DFT results

Ti2V3P5 (R-3m) was studied in r2SCAN+rVV10, where its crystal density equals 4.57 g/cc, its decomposition energy (negative if stable) equals 26 meV atom⁻¹, its cohesion energy equals 5.30 eV/atom and its total DOS at the Fermi energy equals 0.39 per eV per atom.
Ba2CrMn2P2O2 (I4/mmm) was studied in r²SCAN, where its total magnetic moment per atom equals 0.00 μB/atom.
La₂Th₃ (R3̄m, no. 166) was studied in r2SCAN+rVV10, where its E_f equals 0.04 eV/atom.
CaMgTe₂ (101̄4) (R3̄m, no. 166) was studied in r2SCAN+rVV10, where its IP equals 4.98 eV.
Within r2SCAN+rVV10, ScAlP (P3m1) is found to have a total magnetic moment per atom of 0.00 μB/atom.
CuMgMnGaO₄ (I4̄, no. 82) was studied in r2SCAN+U, where its bulk elastic modulus equals 128 GPa.
Within r2SCAN+rVV10, Bi2MnHfS6 (C2/m) is found to have a crystal density of 6.12 g/cc, a decomposition energy (negative if stable) of 11 meV atom⁻¹ and a cohesion energy of 4.35 eV/atom.
Within r²SCAN, Ag₄Cu₅O₁₀ (P1̄, no. 2) is found to have a shear modulus G of 15 GPa and an elastic modulus of 43 GPa.
Mg₂SiB₄₈C₂ (C222, no. 21) was studied in r²SCAN, where its volume equals 7.5 Å³ per atom.
ZrTi₂Nb (Pmm2, no. 25) was studied in r²SCAN, where its volume equals 18.9 Å³ per atom.
Within r2SCAN+U, AlVBO₅ (P2₁/c, no. 14) is found to have a crystal density of 3.34 g/cc and a decomposition energy (negative if stable) of 42 meV atom⁻¹.
Within r2SCAN+rVV10, Ti2Ni4P3 (Pnma) is found to have an E_f of -0.94 eV/atom.